Calculated properties

crystal & space group & case & theory & remark & result \\
\hline
gaseous TaH2(CH3)3 & - & - & ωB97X-D3(BJ) & - & magnitude of the dipole moment 2.53 D \\
Al$_2$O$_3$ on SiO$_2$ (both amorphous) & - & O atom (bonded to 3 Al at 1.73 to 1.88 Å; 3.7 Å from the defect's centre; 5.4 Å into the amorphous Al2O3 from the other interface) at an O vacancy (charge 0; 4.4 Å into the amorphous Al2O3 from the interface) in a stack & PBEsol ΔSCF on HSE06 geometries & atoms' shifts narrowly missed their lab check; one small model of the interface; includes a wider rearrangement of the stack; atoms move off their sites & oxygen 1s binding energy minus its average over the interior of the amorphous Al$_2$O$_3$ lacking the defect -0.36 eV; initial-state contribution to the O 1s core-level shift relative to the mean line position inside defect-free amorphous Al$_2$O$_3$ -0.36 eV; ΔBE(O 1s), final-state component, w.r.t. avg. BE inside defect-free a-Al$_2$O$_3$ 0.00 eV \\
α-cristobalite SiO2(101) with 4.9 single silanols per nm² & - & band of the Si-O stretch of O bonded to C and Si (mixed with the symmetric Si-C stretch of CH3 bonded to Si; one mode per cell) at the reacting site after the step O-H* + SiMe3(OEt) → O-SiMe2(OEt)* + CH4, 1.6 nm² cell & rev-vdW-DF2 & the product may have lower forms & mean internuclear distance r of the bonds taking part in the stretch 1.700 Å \\
short-circuited VN(111)/Al$_{0.86}$B$_{0.14}$N(0001)/VN(111) capacitor with a wurtzite film and V-terminated electrodes & - & 8 cation planes thick, ordered alloy with zigzag chains of the rarer cation, rock-salt VN strained to fit the film, single domain, at the interface that the polarization points away from & r2SCAN+rVV10 & not checked against measurements; an interface reacted & film–electrode spacing, measured from the outermost cations to the first electrode plane 2.49 Å; intralayer buckling of the electrode's 1st layer 0.27 Å; Bader charge per unit area of the electrode half nearer the interface 5.37 e/nm²; average Bader charge of the film's outermost N atoms -2.24 e; height of the film's outermost N atom relative to its last cation plane 0.99 Å \\
WCl$_5$ on the bare (110) surface of rutile TiO$_2$ & - & non-dissociative adsorption, θ = 0.87 nm⁻² & r2SCAN+rVV10 & the gap nearly closes, so it's sensitive to the cell and method; at best metastable, as a reacted form is lower in r2SCAN+rVV10 & energy cost of deforming the surface to its adsorbed geometry 1.72 eV; E$_{def}$(adsorbate) 1.06 eV; adsorbate-surface interaction energy relative to the deformed fragments -4.09 eV; E$_c$^nl contribution to E$_{ads}$ -0.58 eV; zero-point energy change upon adsorption (ΔZPE) 0.03 eV; highest-frequency harmonic mode of the adsorbate 381 1/cm \\
[TeOF$_3$(OH)]²⁻ dianion in the aqueous phase & - & singlet, square-pyramidal & B3LYP-D4/C-PCM with no outer waters & - & highest vibrational wavenumber in the harmonic approximation 3750 1/cm \\
OH-terminated amorphous InGaZnO$_4$ (6.9 OH nm⁻²) & - & band of the O-H stretch of OH bonded to Al (one mode per cell) at the reacting site after the step O-AlMe(OiPr)* + H2O → O-Al(OH)(OiPr)* + CH4 (earlier: AlMe2(OiPr) monomer binds at O-H and loses Me as CH4), supercell cross-section 1.2 nm² & GGA-PBEsol & not checked against measurements; one small patch, and a learned potential made the glass; the product may have lower forms; rough, from few k-points & infrared intensity per cell, sum of the two in-plane polarizations 40 km/mol \\
copper (Cu) & Fm-3m, no. 225 & ordered alloy formed by replacing 1 out of every 16 Cu atoms with La, neutral Cu$_{15}$La cell of space group Im-3m, uniaxial tension along [110], other stress components relaxed & r²SCAN & - & relative change in volume ΔV/V$_0$ under 1% tensile strain 0.1 %; relative change in volume ΔV/V$_0$ under 2.5% tensile strain 0.3 %; relative change in volume ΔV/V$_0$ under 3.8% tensile strain 0.5 %; relative change in volume ΔV/V$_0$ under 4.4% tensile strain 0.5 %; relative change in volume ΔV/V$_0$ under 5% tensile strain 0.5 %; relative change in volume ΔV/V$_0$ under 5.6% tensile strain 0.6 % \\
clean NiSi(010) surface (indexed in Pnma with b as the shortest axis) & - & N atom (bonded to 2 C and Hf, and to Ni of the surface) of intact adsorbed HfCp(NMe2)3, surface coverage 0.44 nm⁻² & RPBE ΔSCF on r2SCAN+rVV10 geometries & its lab check passed, but had no case like this; the thin slab distorts; the surface is metastable, as it has a lower form & E$_B$(N 1s) (E$_F$ = 0, calibrated to one experimental line) 398.88 eV \\
interstitial H in amorphous In-Ga-Sn oxide (In:Ga:Sn = 1:1:1) & - & - & r²SCAN & a learned potential made the glass; not checked against measurements & standard deviation over sites of the lowest single-hop barrier for proton transfer to another O, charge +1 0.26 eV \\
wurtzite AlN & P63mc & Ge on Al's site next to a vacancy of N, charge -3, spin 1/2, about Cs symmetry, nucleus: Ge with 3 Al at 2.34 to 2.37 Å, part of the defect and with the most spin & DD-PBE0 on HSE06 geometries & the isotropic part lacks core polarization & isotropic hyperfine coupling A$_{iso}$ of the ⁷³Ge nucleus -368 MHz; ⁷³Ge dipolar hyperfine constant T (A∥ = a$_{iso}$ + 2T) -15.5 MHz \\
cubic yttrium(III) oxide & Ia-3, no. 206 & O monovacancy neighboring a Si substitutional on Y, charge +1, C1 symmetry, local vibrational mode: the highest of 3 & PBEsol at r2SCAN's lattice & its lab check passed, but had no case like this & vibrational frequency in the harmonic approximation 653 1/cm \\
O vacancy near the interface of SiO$_2$ on polar Al$_{0.25}$Ga$_{0.75}$N surfaces & - & 1.0 Å into the amorphous SiO2 from interface 1, the metal face, (0001), of Al0.25Ga0.75N against SiO2, at a site bonded to 1 Al + 1 Si, Fermi level at the VBM of Al0.25Ga0.75N, against O2 molecules & HSE & one site in one model; not checked against measurements & formation energy of the defect with charge q = +1 3.82 eV; formation energy of the defect with charge q = 0 5.67 eV; formation energy of the defect with charge q = -2 13.62 eV \\
MgZn$_7$Se$_8$ & F-43m, no. 216 & Cu substitutional on Zn, chemically ordered alloy, 4b site, 4 Se neighbors, mean bond length 2.47 Å & DD-RSH-CAM & less sure for a partly filled d or f shell; this method missed its lab check & E(0/−1) - E$_{VBM}$ 1.84 eV; E$_{CBM}$ - E(0/−1) 1.36 eV \\
amorphous InGaZnO_x (In/Ga/Zn molar ratio 10/1/1) & - & interstitial H (charge -1) & r²SCAN & not checked against measurements; a learned potential made the glass; with the core hole its sign may differ; some sites aren't minima in HSE06; some sites include a lasting rearrangement of the glass; most sites probably have a lower form & spread (1σ) of the initial-state O 1s BE shift among 28 sites, each the average over O atoms within 4 Å of the defect, relative to the same atoms in the defect-free structure 0.10 eV \\
amorphous Ga-Zn oxide (Ga:Zn = 1:1) & - & O atom (bonded to 1 Ga and 3 Zn; 3.34 Å from the defect) at an O vacancy holding two H (charge +2; as one H on metal and a hydroxyl; the missing O was bonded to 2 Ga and 1 Zn; nearest metals Ga at 1.5 Å, Zn at 2.4 Å, Ga at 2.5 Å, Zn at 3.1 Å and Zn at 3.3 Å) & r²SCAN & not checked against measurements; a learned potential made the glass; without the cell's charged background, about 0.2 eV higher per unit of positive charge; with the core hole its sign may differ & O 1s binding energy shift in the initial-state approximation, relative to the O mean in the pristine film 0.41 eV; defect-induced initial-state shift in the O 1s binding energy of the same atom 0.26 eV \\